Crystal; Symmetry; Method; Width of the photon-energy range with hyperbolic dispersion [eV]; Average imaginary part of the interband relative permittivity (800–2500 nm)
Al₄Zn₂Ca; Cmmm; r2SCAN; 0.00; 45